At the r2SCAN level, an In atom (bonded to 5 O; 3.20 Å from the defect) at an O vacancy holding two H (charge 0; as two H on metals; the missing O was bonded to 1 Ga and 3 Zn; nearest metals Zn at 1.7 Å, Zn at 1.9 Å, Zn at 2.5 Å, Ga at 3.1 Å and In at 3.4 Å) in non-crystalline InGaZnO4 (remark: such values missed their lab check, which had only other elements; a learned potential made the glass) shows a C_Q (e²qQ/h) of ¹¹⁵In of -90 MHz and a quadrupolar asymmetry of 0.87.